Computed values

ordered W₀.₅Mo₀.₅ [R3̄m, rhombohedral] was studied in DFT-PBEsol, where its E_form equals 0.40 eV atom⁻¹.
Ta₂Br [C2/m, monoclinic] was studied in PW91, where its E_form equals 0.13 eV atom⁻¹.
Within WC, HfGeSi₂O₈ [P2/m, monoclinic] (remark: doubtful: it includes the strain energy of another functional's geometry) is found to have an E_form of -2.56 eV atom⁻¹.
Within DFT (LDA), ScBN2 [Cm] (remark: doubtful: it includes the strain energy of another functional's geometry) is found to have an E_form of -1.27 eV atom⁻¹.
Within DFT-PBEsol, ordered In₀.₆₂₅Sc₀.₃₇₅N [P222, orthorhombic] is found to have an E_form of -0.65 eV atom⁻¹.
Within DFT-PBE, AuCuSn2 [P-3m1] is found to have an E_form of -0.12 eV atom⁻¹.
Within WC, BaCaZr₂O₆ [I4̄2m, tetragonal] (remark: doubtful: it includes the strain energy of another functional's geometry) is found to have an E_form of -3.35 eV atom⁻¹.
Within MACE-MPA-0+D3(BJ) (machine-learned potential), BaSc₂SnO₆ [R32, rhombohedral] is found to have an E_form of -2.87 eV atom⁻¹.
Within r2SCAN+rVV10, LiCaP [P6̄2m, hexagonal] (remark: doubtful: it includes the strain energy of another functional's geometry) is found to have an E_form of -1.18 eV atom⁻¹.
BaCaMg₄Sb₄ [P2/m, monoclinic] was studied in DFT-PBE (remark: doubtful: it includes the strain energy of another functional's geometry), where its E_form equals -0.73 eV atom⁻¹.
HfTaN₂ [P6̄m2, hexagonal] was studied in DFT (LDA) (remark: doubtful: it includes the strain energy of another functional's geometry), where its E_form equals -1.79 eV atom⁻¹.
BaYbPCl [R3m] was studied in MACE-MPA-0+D3(BJ) (machine-learned potential), where its E_form equals -1.79 eV atom⁻¹.
FeCoNi₂ [Pmm2, orthorhombic] was studied in PET-OMat-S (machine-learned potential), where its E_form equals -0.06 eV atom⁻¹.
MnFePt₄Al₂ [R3̄m, rhombohedral] was studied in DFT-PBEsol, where its E_form equals -0.58 eV atom⁻¹.
Within DFT-PBE, ordered Sc₀.₈Al₀.₂N [C2/m, monoclinic] is found to have an E_form of -1.69 eV atom⁻¹.
Within DFT-PBE, In₈P₆AsSb [Cm, monoclinic] is found to have an E_form of -0.20 eV atom⁻¹.
ordered CdSe₀.₅Te₀.₅ [P4̄m2, tetragonal] was studied in r2SCAN+rVV10 (remark: doubtful: it includes the strain energy of another functional's geometry), where its E_form equals -0.60 eV atom⁻¹.
Within SevenNet-l3i5 (machine-learned potential), InGaScAlSe₆ [R3, rhombohedral] is found to have an E_form of -0.79 eV atom⁻¹.
Within DFT-r2SCAN, TaWC [P3m1, trigonal] (remark: doubtful: it includes the strain energy of another functional's geometry) is found to have an E_form of -0.38 eV atom⁻¹.
BaPbZr2O6 [Amm2] was studied in SevenNet-0 (machine-learned potential), where its E_form equals -2.86 eV atom⁻¹.
In₄GaAlP₆ [Cm, monoclinic] was studied in DFT-PBE (remark: doubtful: it includes the strain energy of another functional's geometry), where its E_form equals -0.32 eV atom⁻¹.
Within AM05, LiPbSi [P6₃/mmc, hexagonal] is found to have an E_form of 0.11 eV atom⁻¹.
Within DFT-PBEsol, NaH₂OCl [Cmcm, orthorhombic] is found to have an E_form of -1.40 eV atom⁻¹.
Ge₂ScGaTe₅ [P3m1, trigonal] was studied in DFT-PBEsol (remark: doubtful: it includes the strain energy of another functional's geometry), where its E_form equals -0.44 eV atom⁻¹.
Within DFT-PBE, Zr₃V₂Ge₃ [P6₃/mcm, hexagonal] is found to have an E_form of -0.66 eV atom⁻¹.
Within PET-OMat-S (machine-learned potential), ZrTaCu₂ [Pmma, orthorhombic] is found to have an E_form of 0.03 eV atom⁻¹.
Within DFT (LDA), W₃MoSe₇Te [P3m1, trigonal] (remark: doubtful: it includes the strain energy of another functional's geometry) is found to have an E_form of -0.54 eV atom⁻¹.
Within DFT-r2SCAN, Ni2AgCuPd2 [Amm2] (remark: doubtful: it includes the strain energy of another functional's geometry) is found to have an E_form of 0.32 eV atom⁻¹.
Within r2SCAN+rVV10, Ca3CdO4 [P4/mmm] is found to have an E_form of -2.80 eV atom⁻¹.
Within DFT-PBE, NiAgIn₂ [C2/m, monoclinic] (remark: doubtful: it includes the strain energy of another functional's geometry) is found to have an E_form of -0.03 eV atom⁻¹.
In₂GaSb₂As [Imm2, orthorhombic] was studied in MACE-MPA-0 (machine-learned potential), where its E_form equals -0.15 eV atom⁻¹.
Pb2NbTiO6 [R3m] was studied in SevenNet-l3i5 (machine-learned potential), where its E_form equals -2.12 eV atom⁻¹.